Formula, System, Theory, Remark, "Core-level Cu 2p3/2 binding energy (from the Fermi level, calibrated to one measured line) [eV]", Core-level Cu 2p3/2 binding-energy shift (relative to the substrate's own line) [eV]
clean (111) surface of copper, "surface Cu atom (bonded to 9 Cu, and to F of the adsorbate; 0.1 Å above the adsorbate-free surface's top heavy atom; one of 3 alike) beside intact adsorbed GeF4, adsorbate coverage of 1.14 per nm²", RPBE ΔSCF on r²SCAN+rVV10 geometries, "its lab check passed, but had no case like this; at best metastable, as a reacted form is lower", 932.32, -0.49